Simulation summary

TaNb2Si3C6 [P3m1]
functional: rMS-RPBEl
V/N: 12.3 Å³ per atom

CdLaSn [P63/mmc]
functional: r2SCAN meta-GGA
V/N: 28.0 Å³ per atom

AuCaCuLa [Amm2]
functional: GGA-PBEsol
V/N: 24.6 Å³ per atom

In7Sn2 [P-31m], +1.6% biaxial strain in the (11-20) plane
functional: AM05
V/N: 26.4 Å³ per atom